DFT-r2SCAN gives a Zn atom (bonded to 4 O; 2.76 Å from the defect) at an O vacancy (charge +2; the missing O was bonded to 2 In and 1 Zn; nearest metals In at 2.3 Å, Zn at 2.3 Å, In at 2.7 Å, Zn at 2.8 Å and Zn at 2.9 Å) in amorphous In-Zn oxide (In:Zn = 1:3) (remark: not checked against measurements; a learned potential made the glass; without the cell's charged background, about 0.2 eV higher per unit of positive charge; with the core hole its sign may differ) a Zn 1s binding energy shift in the initial-state approximation, relative to the Zn mean in the pristine film of -0.20 eV and an initial-state Zn 1s core-level binding energy shift relative to the same atom in the defect-free structure of 0.12 eV.